## sodium fluoride (space group Pm-3m)
r2SCAN+rVV10 results
computed bandgap: 7.11 eV
experiment: NaF (NaCl structure, Fm-3m): band gap = 11.6 eV

## K2SrTeI2 (space group Ibam)
r2SCAN+rVV10 results
computed bandgap: 3.10 eV

## chalcopyrite ZnGeP2 (space group I-42d)
evGW0 results
computed bandgap: 2.13 eV
experiment: band gap = 2.1 eV (single crystal, 300 K)

## Re2Se3S (space group P-1)
DFT-HSE06 results
computed bandgap: 1.76 eV

## BaLu2Se4 (space group Pnma)
DFT-HSE06 results
computed bandgap: 2.14 eV

## La4Gd12Al16O47 (space group Pm)
DFT-r2SCAN results
computed bandgap: 1.80 eV

## Mg5InAl9Te20 (space group P1)
DFT-HSE06 results
computed bandgap: 2.36 eV

## Zr7NbNi8BAs7 (space group Pm)
DFT-PBEsol results
computed bandgap: 0.00 eV